Ti2IrGe2 [P4/mnc]; PET-MAD-S 1.6 (machine-learned potential); formation energy -0.68 eV/atom
Hf4InC2Sb [P-6m2], (11-20) surface, 5.0 Å film; PET-OMat-S (machine-learned potential); surface energy per unit area 1.89 J/m²